DFT results

HfPd2 (I4/mmm) was studied in DFT (PBE), where its theoretical band gap equals 0.00 eV.
molybdomenite (PbSeO3) was studied in HSE06@PBE, where its theoretical band gap equals 3.94 eV. In the lab, it shows a band gap of 3.17 eV.